DFT results

Crystal	System	Method	Remark	Standard Gibbs energy change at 25 °C [kJ/mol]
aqueous conversion of [Cr(OH)2(H2O)2] (square planar, quintet) to [Cr(OH)2(H2O)3] (square pyramidal, quintet)	balanced by liquid water	ωB97M-V/SMD//B3LYP-D4 with 12 explicit outer waters and a learned potential's vibrations	not checked against measurements; unsure by about 10 kJ/mol	5.0